Calculated properties

compound & symmetry & case & theory & remark & core-level Sn 3d binding-energy shift (relative to the perfect crystal) [eV] & initial-state part of the Sn 3d shift (relative to the perfect crystal) [eV] & final-state (screening) part of the Sn 3d shift (relative to the perfect crystal) [eV] \\
\hline
rutile SnO2 & P42/mnm & As on Sn's site, charge +1, atom: Sn with 6 O at 2.03 to 2.13 Å, 3.2 Å from the defect & r2SCAN ΔSCF & such values missed their lab check, which had only other elements & 0.54 & 0.58 & -0.04 \\